amorphous In-Ga oxide (In:Ga = 1:5), O atom (bonded to 1 In and 2 Ga; 3.30 Å from the defect) at interstitial H (charge -1; as a hydroxyl; nearest metals Ga at 2.6 Å, Ga at 2.6 Å, Ga at 2.8 Å, Ga at 2.8 Å and In at 3.0 Å) by r2SCAN meta-GGA (remark: not checked against measurements; a learned potential made the glass; the structure isn't a minimum in HSE06; metals trap two of the electrons, and in HSE06 such forms are almost never as stable as charge +1; includes a lasting rearrangement of the glass; without the cell's charged background, about 0.2 eV higher per unit of positive charge; with the core hole its sign may differ) => initial-state contribution to the O 1s binding energy shift from the average over O atoms in the defect-free film 0.36 eV, initial-state contribution to the O 1s binding energy shift, referenced to the same atom with no defect present 0.09 eV